DFT results

formula, space group, system, theory, remark, result
V5B2Si, Fmmm, -, optB88-vdW, -, DOS near EF (about ±0.4 eV) 0.461 states/eV per atom
Co7Fe, P4/mmm, "Co-site Au (site 2 of 4), 14.3% Au doping", rSCAN, -, DOS near EF (about ±0.4 eV) 0.806 states/eV per atom; spin polarisation near the Fermi level -69.08 %; net magnetic moment of the simulation cell (spin only) 13.54 μB; maximum local spin moment 2.758 μB
NbW2S4Se2, Cm, "S-site Cl (site 3 of 4), 8.33% Cl doping", PBE, -, DOS near EF (about ±0.4 eV) 0.227 states/eV per atom
CSi3, P-4m2, -, vdW-DF-cx, -, DOS near EF (about ±0.4 eV) 0.123 states/eV per atom
HfTi2CN2, P3m1, -, PW91, -, DOS near EF (about ±0.4 eV) 0.345 states/eV per atom
TiSSe, -, 2D sheet, GFN1-xTB (tight binding), "doubtful: the average over energy may be far from the value at the Fermi level itself, and can even change the other way", DOS near EF (about ±0.4 eV) 0.683 states/eV per atom
Nb2SrBaO6, Fm-3m, "Sr-site Y, 1-in-4 replacement", PBE, doubtful, DOS near EF (about ±0.4 eV) 0.308 states/eV per atom
ZrSSe, P63mc, "S-site Sb, 1-in-8 replacement", r²SCAN, doubtful, DOS near EF (about ±0.4 eV) 0.311 states/eV per atom